Computed values

According to RPBE on rescaled r2SCAN geometries, interstitial C paired with Mg substituting for Cu in cubic Cu (copper) (#225) (108-site supercell, pair separation 2.12 Å, 4 common host neighbors, C coordinated by 5 Cu) (remark: not checked against measurements; may not be converged with the k-mesh) has a binding energy Eb (positive values indicate an attractive interaction) of -0.023 eV. According to HISS, As substituting for O in monoclinic hafnium(IV) oxide (#14) (O site surrounded by 3 Hf atoms averaging 2.08 Å away, m_tot(q = +3) = 0 μB, m_tot(q = +2) = 1 μB, q = +3 not in its ground-state configuration) (remark: it has rearranged away from the named sites; one charge is never the lowest (negative U); the host also self-traps holes; such barriers missed their lab check, and real ones can be far lower) has a classical hole-capture energy barrier from the crossing of the configuration-coordinate curves, initial charge +2 of 1.44 eV and a Marcus barrier for valence-band hole capture by the +2 charge state of 0.27 eV. According to r2SCAN+rVV10, antipolar o-HfO₂ (Pbca) with 3.12% Sr cation substitution compensated by 1.56% vacancies on the O sublattice (on a (001) polar-phase template at +1% epitaxial strain, in its own energetically favored orientation, one Hf₃₁SrO₆₃ quasirandom configuration) has an effective coordination of Sr atoms of 6.3, an average bond length of Sr of 2.467 Å, an effective coordination of Hf atoms of 6.7, an average bond length of Hf of 2.133 Å, an effective coordination of O atoms of 3.4 and an average bond length of O of 2.133 Å. At the ωB97M-V/SMD//B3LYP-D4 level, aqueous-phase scission of the indium–oxygen bond in InF₂(H₂O)-OIn(OH)₂(H₂O) (a molecular model for In₂O₃) by the HF₂⁻ ion (pathway other than the lowest located, new ligand first coordinates at the metal center, 3 additional waters treated explicitly, 1 molar etchant) (remark: this method missed its lab check; the metal has fewer neighbors than in many solids, so may react far more easily than its film; the metal may hold too few waters; ωB97M-V's barriers on metals are below measured ones; forms with a further bridge, which can be much lower, were left out) shows a free energy of activation ΔG_act (25 °C, max. rise from reactants or any prior minimum) of 54.7 kJ mol⁻¹. At the scalar-relativistic LDA level, an isolated pair of neutral As and Cs atoms (lowest electronic state found, relative to the separate atoms) (remark: not checked against measurements) shows a two-body interaction energy at 0.3 Å separation of 10566.4 eV, a two-body interaction energy at 0.35 Å separation of 7176.5 eV, a two-body interaction energy at 0.4 Å separation of 4987.7 eV, a two-body interaction energy at 0.45 Å separation of 3509.1 eV, a two-body interaction energy at 0.5 Å separation of 2554.8 eV and a two-body interaction energy at 0.6 Å separation of 1456.7 eV. At the HISS level, one extra H2O molecule (intact or dissociated into two OH groups) in low-density a-InGaZnO₄ (5.24 g/cm³) (at a site beside a void where it rests at charge 0 as two hydroxyls, with O bonded to Zn at 2.10 Å, Zn at 2.25 Å, In at 2.26 Å, and O bonded to Ga at 1.93 Å, Zn at 1.95 Å, Fermi level at the conduction band minimum, against water vapour) (remark: a learned potential made the glass; not checked against measurements, and a related check on crystals missed; without dispersion; one site in one model) shows an energy required to form the defect in charge state 0 of -0.99 eV. According to PBEsol at r2SCAN's lattice, P substituting for Ga in β-gallium sesquioxide (charge +2, at a 4-fold site of Ga, Cs symmetry, local vibrational mode: the 3rd highest of 4) (remark: its lab check passed, but had no case like this) has a harmonic vibrational frequency of 936 cm^-1. According to DFT (PBEsol), the band of the rock of NH2 bonded to Si (4 modes per cell) at the reacting site before the step N-H* + HfCl4 → N-HfCl3* + HCl on (2×1)-reconstructed Si(100) surface with each dimer capped by one NH₂ and one H and all NH₂ on the same side of the row (supercell cross-section 1.2 nm²) (remark: not checked against measurements; rough, from few k-points) has an absolute IR intensity A per cell (E ∥ surface, both directions summed) of 380 km/mol. According to r2SCAN+rVV10//rev-vdW-DF2, loss of one H atom from adsorbed CH₂CC to the surface, forming CHCC* and H*, on Si-terminated Mo₅Si₃(110) (remark: the same calculation in rev-vdW-DF2 missed its lab check) has an activation energy (Ea) relative to the adsorbed reactant state of 1.14 eV. According to r2SCAN+rVV10, a surface Ni atom (bonded to 6 Al and 4 Ni, and to Al of the adsorbate; 0.2 Å below the adsorbate-free surface's top heavy atom) beside intact adsorbed AlCl3 on bare NiAl(110) (coverage 1.08 per nm²) has a minimum bond distance r_min(Ni–Al) of 2.39 Å, a Ni-Al bond length (max) of 2.51 Å, a d_min(Ni–Ni) of 2.75 Å, a length of the longest nickel–nickel bond of 2.90 Å and a bond length between surface Ni and adsorbate Al of 2.32 Å. At the DFT (r2SCAN) level, an In atom (bonded to 5 O; 3.52 Å from the defect) at interstitial H (charge +1; as a hydroxyl; nearest metals Zn at 2.2 Å, Zn at 2.5 Å, In at 2.6 Å, In at 2.7 Å and Ga at 2.9 Å) in amorphous In-Ga-Zn-O (In:Ga:Zn = 5:1:6) (remark: such values missed their lab check, which had only other elements; a learned potential made the glass) shows a quadrupole coupling constant C_Q of ¹¹⁵In of 196 MHz and an asymmetry parameter of the nuclear quadrupole interaction of 0.56. At the LDA on r2SCAN+rVV10 geometries level, polar orthorhombic Pca2₁ HfO₂ with Y on an Hf site paired with a vacant O site at the 180° domain wall on (010) (with the tetragonal pattern reversed and the polar layers in register, which is locally Pbca, charge +1, defect at (0, 0, 0) and (0.25, -0.25, 0.25) of the non-polar parent's cell, 3-fold O site, one defect per 53 Å² of wall, wall moving with oxygen staying in its cation tetrahedron) (remark: not checked against measurements) shows a ΔE‡ for motion of the undefected domain wall, same area of wall of 1.975 eV. According to one-shot HSE06 on r2SCAN+rVV10 orbitals and geometries, a vacuum-separated ZrO₂ (101) slab containing 8 cation planes and constructed from the non-centrosymmetric orthorhombic structure (space group Pca2_1) (bulk P ∥ c, clean slab) (remark: not checked against measurements) has an E_rel of the parent crystal (reference: bulk monoclinic P21/c) of 62.4 meV per cation. According to RPBE, Cu_Si at the (112)[11̄0] symmetric tilt grain boundary in C11b MoSi₂ (1 solute atom per 0.82 nm²) (remark: not checked against measurements) has a change in Griffith work of interfacial separation per solute atom (Rice-Wang, negative if embrittling), solute at the energetically preferred site on either fracture surface of -0.02 eV. According to r2SCAN+rVV10, Mg-Zr co-doped wurtzite AlN with 8.33% Mg and 8.33% Zr on the cation sites ((0001) film, εxx = εyy = -1%, single SQS cell (Al₄₀Mg₄Zr₄N₄₈), single ferroelectric domain) (remark: not checked against measurements) has a C11 of 368 GPa, a C12 of 154 GPa, a C13 of 118 GPa, a C33 of 331 GPa and a C44 of 102 GPa. At the ωB97X-D3(BJ) level, gaseous TaClBr3⁺ (singlet, cation of: tribromochlorotantalum) shows a Ta–Cl separation of 2.205 Å, a centre-to-ligand Ta–Br distance of 2.342 Å, a bromine–tantalum–bromine angle of 109 deg, a smallest ∠(Br–Ta–Cl) of 109 deg and a θ_max(Br–Ta–Cl) of 110 deg. According to optB88-vdW//r2SCAN+rVV10, the reaction O-H* + MoOCl4 → O-MoOCl3* + HCl at a full inhibitor layer of ethanol (bound by EtOH + OH* → C2H5O* + H2O; 5.4 per nm²) on amorphous Al₂O₃ with 7.2 OH/nm² (simulation cell cross-section 1.11 nm²) (remark: not checked against measurements; an unconfirmed saddle; one patch of a glass that a learned potential made; the slab has a lower form) has an apparent barrier (transition state vs. separated reactants) of -0.10 eV, an activation barrier from the adsorbed state of 0.62 eV and an increase in TS energy caused by the inhibitor, relative to the uninhibited surface, each at its best site of 1.10 eV. According to r2SCAN+rVV10//rev-vdW-DF2, the reaction 2/3 Al(CH3)3(g) + MoO2Br2(g) → Mo(s) + 2/3 AlBr3(g) + 2 CO(g) + 3 H2(g) (remark: this method missed its lab check, putting depositions too far uphill) has an electronic reaction energy ΔEr of 3.07 eV, a ΔrG at 200 °C, pi = 1 bar for every gas of 0.21 eV, a ΔrG at 300 °C, pi = 1 bar for every gas of -0.26 eV and a ΔrG at 400 °C, pi = 1 bar for every gas of -0.74 eV. At the DFT-LDA level, tetragonal Hf₀.₅Zr₀.₅O₂ in P42/nmc with Y at 3.12% and Ga at 3.12% of the cation sites and O vacancies at 1.56% of the O sites for charge neutrality (relaxed lattice parameters and positions (zero stress), one Hf₁₅Zr₁₅YGaO₆₃ SQS, no configurational averaging) (remark: the same calculation in r2SCAN+rVV10 missed its lab check) shows a ΔE vs. Pca2_1 of 1.0 meV per formula unit. According to hybrid DFT (HSE06), Se substituting for N in β-trisilicon tetranitride (charge-state-specific ground-state geometry) (remark: a doubtful state; its two charges lie on unlike sites or axes; not checked against measurements) has a CTL (+1/-1) referenced to the valence band edge, cell volume changed hydrostatically by -1.5% of 3.855 eV, a CTL (+1/-1) referenced to the valence band edge, cell volume changed hydrostatically by +1.5% of 3.822 eV, a CTL (+1/-1) referenced to the valence band edge, +2% in-plane biaxial strain on (001) of 3.628 eV, an ε(+1/-1) − E_VBM for the lowest-energy orientation under [100] uniaxial stress at -1% strain of 3.879 eV and an ε(+1/-1) − E_VBM for the lowest-energy orientation under [100] uniaxial stress at +1% strain of 3.838 eV. At the LC-ωPBE-D3(BJ)/SMD//B3LYP-D4 level, Si–N bond cleavage in the silicon oxynitride cluster model Si(OSiH₃)₂(OH)-NHSiH₃ by HF in aqueous solution (3 additional explicit water molecules, 1 M etchant, associative mechanism) (remark: this method missed its lab check; in ωB97M-V/SMD it lies below a neighboring minimum, so is no barrier from that side) shows a G_rel of the 2nd TS (H transfer, 25 °C, reference: reactants at infinite separation) of 46.2 kJ mol⁻¹. According to DFT (PBEsol), interstitial N at the coincidence interface of C54 TiSi2(001) with Si-terminated 3C-SiC(111) (one solute atom in 0.59 nm², cells matched 3:7 at the surfaces, in-plane twist 10.7°, SiC strains 1.6% and 1%, abc setting ordered shortest to longest) (remark: not checked against measurements; an idealized interface, with no sites tried inside the SiC) has a lowest segregation energy relative to an interstitial site in bulk TiSi₂ (negative = favored) of -2.30 eV. According to ωB97M-V/C-PCM//B3LYP-D4, the aqueous oxidation of the Si-H bond of Si(SiH3)(CH3)(OH)-H (a cluster model of silicon with carbon) by HO2⁻ (3 further explicit waters, etchant at 1 mol/L, multistep oxidation) (remark: this method missed its lab check) has a G_rel of the reactant complex (RC) at 25 °C, with the infinitely separated reactants set to zero of -10.2 kJ mol⁻¹, a ΔG of the adduct intermediate with respect to the separate reactants at 25 °C of 7.8 kJ mol⁻¹, a Gibbs free energy of TS2 (H–O formation, Si–H and O–O cleavage, H transfer) relative to the separated reactants at 25 °C of 50.8 kJ mol⁻¹ and a ΔG(separated reactants → product complex) at 25 °C of -442.6 kJ mol⁻¹. At the RPBE + defect scattering theory level, Al on Rh's site in Rh (Fm-3m) shows a residual resistivity per atomic percent in the dilute limit of 3.18 μΩ cm per at.%.